Simulation summary

Formula; Symmetry; System; Functional; Remark; Highest optical phonon frequency at Γ [1/cm]
ZnMo₂Ti₃; #65; -; MACE-MPA-0 (machine-learned potential); without LO-TO splitting; 216
Sn3GeS2Se6; P3m1; -; rVV10; without LO-TO splitting; 296
Ag₄SrSb₂; #166; +3% strain applied along the [11-20] axis; r2SCAN; without LO-TO splitting; 135
Al₃Ti₆C₂N; #8; +2.4% biaxial strain parallel to (010), zero out-of-plane strain; PBEsol; without LO-TO splitting; 681
SnCuLiMgS₄; #82; +2% equibiaxial strain in (001); r2SCAN; without LO-TO splitting; 373
Rh2ZnAl; P4/mmm; -; PET-MAD-S 1.6 (machine-learned potential); without LO-TO splitting; 341
Re₃N; #187; -; HISS; without LO-TO splitting; 583
Sc₂Te; #139; -; PET-OMAD-S (machine-learned potential); without LO-TO splitting; 282
Zr2TiCu; P4/mmm; -; HSE06; without LO-TO splitting; 243
CdInIr₂; #123; -; PBEsol; without LO-TO splitting; 197
ordered Hf₀.₅Zr₀.₅O₂; #119; 2.5 GPa; PBEsol; without LO-TO splitting; 651
ordered Hg₀.₅Cd₀.₅Se; #160; -; PET-OMat-S (machine-learned potential); without LO-TO splitting; 174